Computed values

1. a free-standing (100) film of 6 cation layers cut from antipolar orthorhombic (Pbca) HfO2, indexed on a 10.0 × 5.2 × 5.0 Å cell, with 2 NH3 taken up on each face per 26 Å² cell: LDA on r2SCAN+rVV10 geometries (remark: not checked against measurements; the bare film is only metastable) total-energy change on adsorption per NH₃ added to the pristine slab (negative if stabilizing) -1.724 eV